Crystal  Case  Method  Remark  Energy relative to AbC AcB stacking at -2 V/nm [meV per unit cell]  Energy relative to AbC AcB stacking at -1 V/nm [meV per unit cell]  Energy relative to AbC AcB stacking at -0.4 V/nm [meV per unit cell]  Energy relative to AbC AcB stacking at 0 V/nm [meV per unit cell]  Energy relative to AbC AcB stacking at 0.4 V/nm [meV per unit cell]  Energy relative to AbC AcB stacking at 1 V/nm [meV per unit cell]
two-layer SnS2 in antiparallel alignment with one layer translated half the way from AbC AcB to AbC BaC stacking  sites lettered from the bottom, anions in capitals, in an applied vertical field D/ε0, positive upward, atoms held fixed  rev-vdW-DF2  not checked against measurements  18.98  19.11  19.19  19.23  19.28  19.35